Computed values

At the PBE level, ilmenite-type MgSnO3 (R-3) shows a volume of 11.7 Å³ per atom.